RPBE run on a Ge dangling bond (backed by three Ge) near the interface of HfO2 on Ge(001), 0.6 Å into the Ge from interface 1, the upper (001) face of Ge against HfO2, total charge 0, reaction: Ge-H → H in one of that atom's back bonds (remark: one path at one site in one model; the bonds that change differ from those named; not checked against measurements) finished: activation energy of the reverse reaction = 0.09 eV
DFT-PBEsol run on lone molybdenum adatom on a pseudomorphic Ru monolayer film on Ta(110) (remark: the adatom is metastable, as it's lower once it enters or rearranges the surface; the clean slab's structure differs between functionals; the added element's arrangement is assumed) finished: energy change on exchange with a surface atom = 0.032 eV
transition-state theory on r2SCAN+rVV10 run on Sb monomer at an A step (square microfacet) on Au(111) (remark: this method missed its lab check on barriers; the prefactor is assumed, and may be tenfold off; only a scale, as the barrier is under 3 kT) finished: exchange rate per path for step descent at 400 °C = 2.2e+11 s⁻¹
RPBE on rescaled r2SCAN geometries run on AuAl2 (Fm-3m), free-standing 1.04 nm thick (111) film, 9 atomic layers, both faces Al-terminated and cut 0.87 Å above the next Au layer, 300 K, current along [1-21] (remark: not checked against measurements) finished: conductance per unit width in the ballistic limit (Fermi energy shifted by -0.2 eV) = 9.99 G₀/nm, conductance per unit width in the ballistic limit (Fermi energy shifted by -0.1 eV) = 9.21 G₀/nm, conductance per unit width in the ballistic limit (Fermi energy shifted by +0.1 eV) = 9.34 G₀/nm, conductance per unit width in the ballistic limit (Fermi energy shifted by +0.2 eV) = 7.85 G₀/nm